At the GGA-PBEsol level, Ta3V in P2/m (+0.8% biaxial strain in the (001) plane) shows a first-shell Ta bond distance (max.) of 3.312 Å and an ε⊥ (normal to the (001) plane) of -0.929 %.
At the r²SCAN level, TaNbN2 in C2/m (at 1.5 GPa) shows a first-shell Ta bond distance (max.) of 2.248 Å and a relative volume variation of -0.475 %.